{"compound": "CaHI", "space_group": "P4/nmm", "method": "DFT-HSE06", "calculated energy band gap [eV]": 4.12}
{"compound": "TmNi₂B₂", "space_group": "C2/c", "method": "DFT-PBE", "remark": "4f levels left out", "calculated energy band gap [eV]": 0.00}